Computed values

Calculations on Ge/Co(0001) (single adatom) with RPBE yield an absolute Hirshfeld spin moment of the adatom at its most stable site of 0.24 μ_B.